{"compound": "GaAlN2", "space_group": "P3m1", "system": "+2.4% uniaxial strain along [1-100]", "method": "SevenNet-0 (machine-learned potential)", "volume [Å³/atom]": 11}
{"compound": "YAlN2", "space_group": "P3m1", "system": "-0.8% biaxial strain in the (0001) plane", "method": "PET-OMAD-S (machine-learned potential)", "volume [Å³/atom]": 14}
{"compound": "AgHgIn6", "space_group": "P-6m2", "system": "under biaxial strain of -1.5% in the (0001) plane", "method": "PET-MAD-S 1.6 (machine-learned potential)", "remark": "doubtful: it relaxed to a cell whose proportions differ from the given one's by over 8%", "volume [Å³/atom]": 24}
{"compound": "AlAsGaSb", "space_group": "P3m1", "method": "SevenNet-0+D3(BJ) (machine-learned potential)", "volume [Å³/atom]": 26}
{"compound": "MnPS3", "space_group": "C2/m", "system": "under uniaxial strain of +2.25% in the [010] direction", "method": "rev-vdW-DF2", "volume [Å³/atom]": 20}
{"compound": "InCu7O4", "space_group": "P2/m", "system": "+3% biaxial strain in the (100) plane", "method": "MACE-MPA-0 (machine-learned potential)", "volume [Å³/atom]": 14}
{"compound": "NiAuIn", "space_group": "P3m1", "method": "GGA-PBEsol", "volume [Å³/atom]": 16}
{"compound": "AgLaSb2", "space_group": "P4/nmm", "method": "r2SCAN meta-GGA", "volume [Å³/atom]": 27}